Computed values

crystal	symmetry	system	functional	remark	surface energy [J/m²]	observed
tetragonal LaAgOS	P4/nmm	(100) surface, t_film = 4.1 Å	PBE+D3(BJ)	doubtful: it includes the strain energy of another functional's geometry	0.94	-
h-ZrRuP	P-62m	(10-10) surface, t_film = 22.2 Å	PBE	doubtful: it includes the strain energy of another functional's geometry	2.24	-
rhombohedral Bi	-	(11-20) surface, t_film = 9.2 Å	PBEsol	doubtful: it includes the strain energy of another functional's geometry	0.42	Bi (phase not stated): mean surface energy 0.55 J/m² (523 K, approximate value)
rhombohedral TaSiC2	R3m	(11-20) surface, t_film = 9.6 Å	PET-MAD-S 1.6 (machine-learned potential)	-	2.22	-